Computed values

When triclinic Bi2Mo2O13Te2 (space group P-1) is calculated with HSE06, the calculated band gap Eg is 3.8 eV.